Simulation summary

Q³ α-cristobalite SiO2(101) surface (4.9 SiOH nm⁻²), band of the antisymmetric deformation of CH3 bonded to C (2 modes per cell) at the reacting site after the step O-MoCl4* + AlEt3 → O-MoEtCl3* + AlEt2Cl (earlier: MoCl5 binds at O-H and loses Cl as HCl), 1.6 nm² per periodic cell | DFT (PBEsol) (remark: such values missed their lab check in r2SCAN+rVV10; another conformer than in r2SCAN+rVV10; the product may have lower forms) | harmonic wavenumber (intensity-weighted mean): 1410 cm-1